Within DFT (r2SCAN), La2InTe(212) (P4/mmm, tetragonal) is found to have a WF of 3.2 eV.
Within DFT (r2SCAN), ThAl2(11-22) (P6/mmm, hexagonal) is found to have a WF of 3.8 eV.
Within r²SCAN+rVV10, AgCu2AsTe4(103) (I-42m, tetragonal) is found to have a WF of 5.1 eV.
The (001) surface of Hf5Co2Te2 (Cmcm) (no spin) was studied in r²SCAN+rVV10, where its WF equals 3.9 eV.
The (130) surface of MoCr2C (Cmcm) (no spin) was studied in DFT (r2SCAN), where its WF equals 4.7 eV.
Within DFT (PBEsol), the (100) surface of Co5Ga6 (Immm) (no spin) is found to have a WF of 4.8 eV.
ScPd7Si2(103) (I4/mmm, tetragonal) was studied in DFT (r2SCAN), where its WF equals 4.5 eV.
Within DFT (r2SCAN), AcSnO(102) (P4/nmm, tetragonal) is found to have a WF of 2.7 eV.
Within DFT (r2SCAN), ordered Hf0.5Zr1.5N(20-21) (P-3m1, trigonal) is found to have a WF of 3.5 eV.
Within DFT (r2SCAN), the (0001) surface of Nb4SiC2 (P63/mmc) is found to have a WF of 4.6 eV.
The (110) surface of NiBe (Pm-3m) (no spin) was studied in DFT (r2SCAN), where its WF equals 5.2 eV.
Within r²SCAN+rVV10, La3Mg2(105) (I4/mmm, tetragonal) is found to have a WF of 3.4 eV.
Within DFT (r2SCAN), Chevrel-phase AgMo6Se8(01-12) is found to have a WF of 5.3 eV.
Within DFT (r2SCAN), Y5Co2Te2(010) (Cmcm, orthorhombic) is found to have a WF of 2.6 eV.
Within DFT (r2SCAN), BaPt2Ga3(110) (Cmcm, orthorhombic) is found to have a WF of 2.9 eV.
L12 ScPt3(111) (Pm-3m, cubic) was studied in r²SCAN+rVV10, where its WF equals 4.9 eV.